We ran r2SCAN meta-GGA on the Ta-F complex formed by replacing two Cu atoms with one Ta and one F in copper in Fm3̄m, cubic (108-site supercell, 4.18 Å apart on lattice sites 3.57 Å apart, no shared host neighbours) and found that its change in the relaxation volume on pairing is 0.9 Å³, its largest displacement of a host atom is 0.07 Å, its Bader charge of Ta is 1.15 e, its shortest Ta-Cu distance is 2.58 Å, its displacement of Ta off the lattice site is 0.01 Å and its Bader charge of F is -0.75 e. We ran r2SCAN meta-GGA on the Ti-P pair (Ti on Mo's site and P on Mo's site) in Mo in Im-3m (108-site supercell, 3.03 Å apart, on lattice sites 3.15 Å apart, sharing 4 host neighbours) and found that its change in the relaxation volume on pairing is 0.1 Å³, its largest displacement of a host atom is 0.02 Å, its Bader charge of Ti is 1.19 e, its shortest Ti-Mo distance is 2.72 Å, its displacement of Ti off the lattice site is 0.05 Å and its Bader charge of P is -1.04 e.